Simulation summary

crystal  symmetry  system  theory  result  experiment
HgGa4P4Te  R3m  -  HSE06  ΔHf -0.37 eV atom⁻¹  -
CdZn2SSe2  Cm  -  HSEsol  theoretical direct band gap 1.968 eV  -
cotunnite HfO2  Pnma  -2.4% biaxial strain in the (001) plane  r2SCAN  lowest q = 0 optical phonon frequency ν_opt (minus sign if imaginary) 85.60 cm⁻¹; average ε∞ 5.315; directionally averaged long-wavelength refractive index 2.305  unstrained HfO2 (phase not stated): electronic permittivity = 4 (refractive index squared), refractive index = 2.122 (at 589 nm)
Ba2CaPbTe4  P2/m  -  PBEsol  lowest q = 0 optical phonon frequency ν_opt (minus sign if imaginary) 37.91 cm⁻¹; average ε∞ 8.263; directionally averaged long-wavelength refractive index 2.875  -